Computed values

Formula & Space group & System & Theory & Remark & Defect formation energy [eV] \\
\hline
VFeTe4 & No. 187 & neutral missing Te atom (next to 3 V), 24-atom simulation cell, with respect to the elemental phases & PET-OMat-S (machine-learned potential) & doubtful: it includes the strain energy of another functional's geometry & 1.44 \\
ordered GaSe0.25S0.75 & No. 156 & neutral interstitial Ga, 32-atom simulation cell, with respect to the elemental phases & PET-OMat-S+D3(BJ) (machine-learned potential) & - & 1.18 \\
ordered In0.125Ga0.875Se & No. 156 & neutral interstitial H, 48-atom simulation cell, with respect to the elemental phases & MACE-MPA-0+D3(BJ) (machine-learned potential) & - & 0.76 \\
hcp Zn & No. 194 & neutral interstitial Zn, 36-atom simulation cell, with respect to the elemental phases & PBE & doubtful: the k-mesh, or the interpolation on it, may be too coarse & 1.56 \\